1. a-InGaZnO (In:Ga:Zn = 1:2:1), O atom (neighbours Zn at 1.91 Å (which has 4 O), Zn at 1.92 Å (4 O), Zn at 1.94 Å (3 O); 2.69 Å from the defect) at an O vacancy with one H 3.4 Å away (charge 0; as H on metal; the missing O was bonded to 1 In, 2 Ga and 1 Zn; the metals nearest to the vacant site are In at 1.8 Å, Zn at 2.0 Å, Ga at 2.5 Å, Ga at 3.2 Å and Ga at 3.3 Å): HSE06 on r2SCAN geometries (remark: a learned potential made the glass; this form is never the stable one in HSE06) l = 0 component of the spin population in the atom's PAW augmentation sphere 0.006 electrons, n<sub>p</sub>↑ − n<sub>p</sub>↓ within the atomic PAW sphere 0.058 electrons
2. a-InGaZnO (In:Ga:Zn = 1:4:1), In atom (neighbours O at 2.07, 2.09, 2.16, 2.20 and 2.38 Å; nearest metal Ga at 3.03 Å; 4.32 Å from the defect) at an O vacancy holding one H (charge 0; as H on metal; the missing O was bonded to 1 In and 2 Ga; nearest metals Ga at 1.7 Å, Ga at 2.1 Å, In at 3.0 Å, Ga at 3.2 Å and Ga at 3.3 Å): r²SCAN (remark: a learned potential made the glass; it may ionize in a larger cell; this form is never the stable one in HSE06) l = 0 component of the spin population in the atom's PAW augmentation sphere 0.004 electrons, n<sub>p</sub>↑ − n<sub>p</sub>↓ within the atomic PAW sphere -0.001 electrons, net spin of d character in the atom's projector augmented-wave sphere 0.001 electrons
3. a-InGaZnO<sub>4</sub> at a low density of 4.75 g/cm³, O atom (neighbours In at 2.00 Å (which has 4 O), In at 2.02 Å (4 O); 1.95 Å from the defect) with the most spin in its sphere at an O vacancy holding one H (charge 0; as H on metal; the missing O was bonded to 3 In; nearest metals In at 2.2 Å, In at 2.3 Å, In at 2.4 Å, Zn at 3.2 Å and In at 3.7 Å): r²SCAN (remark: a learned potential made the glass; it may ionize in a larger cell; this form is never the stable one in HSE06) l = 0 component of the spin population in the atom's PAW augmentation sphere 0.005 electrons, n<sub>p</sub>↑ − n<sub>p</sub>↓ within the atomic PAW sphere 0.182 electrons
4. amorphous In-Ga-O with In:Ga = 1:5, In atom (neighbours O at 2.06, 2.13 and 2.19 Å; nearest metal Ga at 3.12 Å; 2.06 Å from the defect) with the most spin in its sphere at an O vacancy (charge +1; the missing O was bonded to 1 In and 2 Ga; nearest metals In at 2.1 Å, Ga at 2.2 Å, Ga at 2.4 Å, Ga at 2.8 Å and Ga at 2.8 Å): r²SCAN (remark: a learned potential made the glass; this form is never the stable one in HSE06) l = 0 component of the spin population in the atom's PAW augmentation sphere 0.209 electrons, n<sub>p</sub>↑ − n<sub>p</sub>↓ within the atomic PAW sphere 0.081 electrons, net spin of d character in the atom's projector augmented-wave sphere 0.004 electrons
5. amorphous Ga-Zn oxide (Ga:Zn = 5:1), H atom (neighbours Zn at 1.74 Å (which has 4 O), Ga at 2.03 Å (3 O); nearest O at 2.48 and 2.61 Å; H at 1.82 Å) with the most spin in its sphere at an O vacancy holding two H (charge +1; as two H on metals; the missing O was bonded to 2 Ga and 1 Zn; nearest metals Ga at 1.8 Å, Ga at 2.2 Å, Zn at 2.3 Å, Ga at 2.9 Å and Ga at 3.2 Å): LAK on r2SCAN geometries (remark: a learned potential made the glass; the structure isn't a minimum in HSE06; this form is never the stable one in HSE06) l = 0 component of the spin population in the atom's PAW augmentation sphere 0.248 electrons